DFT results

r2SCAN+rVV10 predicts that PbLa$_{2}$Te$_{4}$ in C2/m has a net spin moment of 0.00 μB/atom.

r2SCAN+rVV10 predicts that Mg$_{4}$Te$_{3}$Se in P$\bar{4}$m2 has a theoretical Kane energy parameter of the lowest vertical band-to-band transition of 3.88 eV.

DFT (PBEsol) gives Na2PdP in Cmcm (wavelength: 633, thickness: 10) a plasma energy (minimum over polarisation directions) of 1.41 eV, an intermediate-to-maximum principal plasma frequency ratio of 0.86, a reflectivity R(λ = 633 nm) of 34 %, a negative of the ratio of the real to the imaginary part of the permittivity at 633 nm of 0.00, a lightness L* of 62 and a red–green coordinate a* of 8.

DFT (r2SCAN) predicts that Mg$_{3}$In in P6$_{3}$/mmc has a formation enthalpy of -0.11 eV/atom.

hybrid DFT (HSE06) predicts that K$_{2}$BeO$_{2}$ in P2$_{1}$/c has a theoretical E$_{g}$^dir of 4.79 eV.

DFT (r2SCAN) gives Nb$_{4}$CoSi in P4/mcc an energy width of the hyperbolic regime of 0.00 eV, a CIELAB chroma C*$_{ab}$ of 3, a lightness L* of 81.3, a red–green coordinate a* of -1, a yellowness (b*) of 3 and a plasma energy (minimum over polarisation directions) of 2.53 eV.

r2SCAN+rVV10, with independent particles gives Sc2SbS in Pnma an imaginary part of the film's refractive index at 248 nm of 1.74 and a film refractive index at 248 nm of 2.24.

the Wannier-Mott model (on r2SCAN's masses and permittivity) predicts that GaAlSb2 in R3m (remark: by the Wannier-Mott model) has a theoretical electron–hole binding energy counted in the optical gap E$_{opt}$ of 0.00 eV.

DFT (r2SCAN) predicts that K$_{2}$Mg$_{2}$O$_{3}$ in P2$_{1}$/c has a net spin moment of 0.00 μB/atom.

Kwant, on bands from HSE06 with spin-orbit coupling gives PtIn$_{6}$Ge$_{2}$O$_{9}$ in Fm$\bar{3}$m (remark: or less, for an indirect gap, without phonons) a tunnel diode peak current density J$_{P}$ of -6 log₁₀ of A/cm².

Meep, on r2SCAN predicts that MgTiIn$_{2}$ in P4/mmm (gap: HSE06) has a mask-induced best-focus difference between two pitches of 16.7 nm and an image contrast of the mask's dense lines of 91.8 %.

r2SCAN+rVV10 gives the Ge$_{2}$Te$_{3}$ (0 0 1) surface in C2 an IP of 5.31 eV.

HSEsol, of the electrons alone, at long wavelengths predicts that Ba$_{2}$HgO$_{2}$I$_{2}$ in C2/m has a birefringence δ of 0.077 and an index of refraction of 2.021.

r2SCAN+D4 gives Sb$_{3}$AsTe$_{6}$ in R3m a theoretical band-gap energy of 0.27 eV.

Boltzmann equation in r2SCAN+U gives Mn$_{2}$V$_{3}$O$_{8}$ in C2/m (remark: without scattering by spins) a ratio of maximum to minimum directional lattice thermal conductivity at room temperature from the Boltzmann transport equation with r2SCAN+U of 1.43, a smallest principal value of the lattice thermal conductivity tensor at room temperature from the Boltzmann transport equation with r²SCAN+U of 4.79 W/m-K, a directionally averaged κ$_{L}$ at room temperature (BTE, r2SCAN+U) of 5.55 W/m-K and an orientationally averaged lattice contribution to the thermal conductivity for a crystallite size of 50 nm at room temperature (DFT+U, r2SCAN functional) of 3.4 W/m-K.

r2SCAN with independent particles and r2SCAN0's gap, at long wavelengths gives YHfF$_{7}$ in P2$_{1}$ (gap: own, wavelength: 589, thickness: 500) a long-wavelength refractive index (IPA) of 1.44 and an independent-particle birefringence Δn in the long-wavelength limit of 0.012.

r2SCAN, without spin-orbit coupling, over all directions gives InAl$_{2}$N$_{3}$ in Cmc2$_{1}$ a m$_{e}$* of 0.28 m_e.

r2SCAN+rVV10 gives TiSCl in Pmmn a net spin moment of 0.00 μB/atom.

DFT (r2SCAN) gives perovskite lanthanum yttriate an electronic dielectric permittivity ε$_{el}$ (r2SCAN meta-GGA) of 4.25.

DFT (r2SCAN) predicts that Pt$_{8}$Si$_{2}$B in C2/m has an incompressibility of 227 GPa.

DFT (r2SCAN) gives LaHo$_{3}$S$_{6}$ in P2$_{1}$/m (remark: 4f levels left out) a theoretical band-gap energy of 1.37 eV.

DFT (PBEsol) predicts that Li$_{3}$CaGa$_{2}$ in C2/m has a cell volume per atom of 18.9 A^3/atom.

r2SCAN, from the optical spectrum predicts that kappa-phase Zr$_{9}$Mo$_{4}$Co has a plasma frequency of the Drude term of 2.01 eV.

r2SCAN's bands with HSE06's correction to the gap (without spin-orbit coupling) predicts that calcite-type scandium orthoborate (temperature: 300, carriers: electrons, doping: 19) has a theoretical energy gap E$_{g}$ of the underlying band structure of 6.30 eV.